DFT results

formula	space group	functional	computed lowest direct band-gap energy E_dir [eV]
NaLi2YP2	P-3m1	PBEsol+SOC	1.283